1. bare (100) surface of TiN, ordered monolayer of the alkyne C20H38 (R-C≡CH → RCC* + ½ H2, R = octadecyl), 3.74 molecules per nm², 1 per cell: optB88-vdW on rev-vdW-DF2 geometries (remark: this kind of calculation missed its lab check; such changes were mostly too negative; noisy by about 0.05 eV) change in work function on coating 0.85 eV
2. (111) face of bare rhodium, ordered monolayer of the carboxylic acid C12H24O2 (R-COOH → RCOO* + ½ H2, R = undecyl), 4.6 molecules per nm², 2 per cell: r2SCAN+rVV10 on rev-vdW-DF2 geometries (remark: this kind of calculation missed its lab check; such changes were mostly too negative) change in work function on coating -1.48 eV
3. (0001) face of bare titanium, ordered monolayer of the carboxylic acid C7H6O2 (R-COOH → RCOO* + ½ H2, R = phenyl), 3.37 molecules per nm², 1 per cell: r2SCAN+rVV10 on rev-vdW-DF2 geometries (remark: this kind of calculation missed its lab check; r2SCAN+rVV10's magnetism here may be an artefact; such changes were mostly too negative; a carboxylate has bent over, and binds through its carbon too; without spin, though the layer may be magnetic) change in work function on coating -1.50 eV
4. bare rutile GeO2(110), ordered monolayer of the phosphonic acid C18H39O3P (R-PO(OH)2 → RPO3H* + H*, R = octadecyl, H* on a surface anion), 2.8 molecules per nm², 1 per cell: r2SCAN+rVV10 on rev-vdW-DF2 geometries (remark: this kind of calculation missed its lab check; sensitive to the slab's thickness; such changes were mostly too negative) change in work function on coating (the step in the vacuum level, with no band bending) -2.43 eV
5. bare tetragonal SrTiO3(001), SrO-ended, ordered monolayer of the sulfonic acid C6H6O3S (R-SO3H → RSO3* + H*, R = phenyl, H* on a surface anion), 2.2 molecules per nm², 2 per cell: r2SCAN+rVV10 on rev-vdW-DF2 geometries (remark: this kind of calculation missed its lab check; such changes were mostly too negative) change in work function on coating (the step in the vacuum level, with no band bending) 1.65 eV
6. bare CoSi2(111), ending in a Si-Co-Si trilayer, ordered monolayer of the phosphonic acid C12H27O3P (R-PO(OH)2 → RPO3H* + ½ H2, R = dodecyl), 3.28 molecules per nm², 2 per cell: rev-vdW-DF2 (remark: this kind of calculation missed its lab check; such changes were mostly too negative) change in work function on coating -1.14 eV
7. clean rutile SnO₂(110) slab, ordered monolayer of the thiol C11H24OS (R-SH → RS* + H*, R = 11-hydroxyundecyl, H* on a surface anion), 3.11 molecules per nm², 2 per cell: rev-vdW-DF2 (remark: this kind of calculation missed its lab check; sensitive to the slab's thickness; such changes were mostly too negative) change in work function on coating (the step in the vacuum level, with no band bending) -1.48 eV
8. bare WC(0001), ending in W, ordered monolayer of the phosphonic acid C10H6F17O3P (R-PO(OH)2 → RPO3H* + ½ H2, R = 1H,1H,2H,2H-perfluorodecyl), 2.73 molecules per nm², 1 per cell: rev-vdW-DF2 (remark: this kind of calculation missed its lab check; such changes were mostly too negative) change in work function on coating -0.55 eV
9. α-quartz SiO2(10-10) with 7.6 vicinal silanols per nm², ordered monolayer of the silanetriol C6H8O3Si (O-H* + R-Si(OH)3 → O-Si(OH)2R* + H2O, R = phenyl), 3.82 molecules per nm², 2 per cell: optB88-vdW on rev-vdW-DF2 geometries (remark: this kind of calculation missed its lab check; such changes were mostly too negative; the silanes aren't cross-linked) change in work function on coating (the step in the vacuum level, with no band bending) -0.70 eV
10. (111) face of bare silver, ordered monolayer of the thiol C12H23F3S (R-SH → RS* + ½ H2, R = 12,12,12-trifluorododecyl), 4.63 molecules per nm², 1 per cell: r2SCAN+rVV10 on rev-vdW-DF2 geometries (remark: this kind of calculation missed its lab check; without the metal adatoms that real thiolates bind; such changes were mostly too negative) change in work function on coating 0.70 eV
11. bare (11̄02) surface of α-Al₂O₃, ordered monolayer of the sulfonic acid C18H38O3S (R-SO3H → RSO3* + H*, R = octadecyl, H* on a surface anion), 2.74 molecules per nm², 2 per cell: BEEF-vdW on rev-vdW-DF2 geometries (remark: this kind of calculation missed its lab check; such changes were mostly too negative) change in work function on coating (the step in the vacuum level, with no band bending) -0.75 eV
12. bare Al(111), ordered monolayer of the phosphonic acid C12H27O3P (R-PO(OH)2 → RPO3* + H2, R = dodecyl), 4.15 molecules per nm², 2 per cell: BEEF-vdW on rev-vdW-DF2 geometries (remark: this kind of calculation missed its lab check; such changes were mostly too negative; a thicker slab binds a little more weakly) change in work function on coating -1.00 eV
13. (0001) face of bare ruthenium, ordered monolayer of the phosphonic acid C6H6F9O3P (R-PO(OH)2 → RPO3H* + ½ H2, R = 1H,1H,2H,2H-perfluorohexyl), 2.27 molecules per nm², 1 per cell: optB88-vdW on rev-vdW-DF2 geometries (remark: this kind of calculation missed its lab check; such changes were mostly too negative; noisy by about 0.05 eV) change in work function on coating -1.70 eV
14. (100) face of bare copper, ordered monolayer of the alcohol C12H26O (R-OH → RO* + ½ H2, R = dodecyl), 5.26 molecules per nm², 2 per cell: r2SCAN+rVV10 on rev-vdW-DF2 geometries (remark: this kind of calculation missed its lab check; such changes were mostly too negative) change in work function on coating -1.22 eV
15. (110) face of bare tantalum, ordered monolayer of the carboxylic acid C13H23F3O2 (R-COOH → RCOO* + ½ H2, R = 12,12,12-trifluorododecyl), 4.35 molecules per nm², 1 per cell: BEEF-vdW on rev-vdW-DF2 geometries (remark: this kind of calculation missed its lab check; such changes were mostly too negative; a carboxylate has bent over, and binds through its carbon too) change in work function on coating -0.24 eV
16. clean rutile TiO₂(110) slab, ordered monolayer of the phosphonic acid C12H11O3P (R-PO(OH)2 → RPO3H* + H*, R = biphenyl-4-yl, H* on a surface anion), 5.23 molecules per nm², 2 per cell: BEEF-vdW on rev-vdW-DF2 geometries (remark: this kind of calculation missed its lab check; sensitive to the slab's thickness; such changes were mostly too negative; not every molecule is bonded to the surface; protons moved, so the layer isn't quite the equation's product) change in work function on coating (the step in the vacuum level, with no band bending) -1.74 eV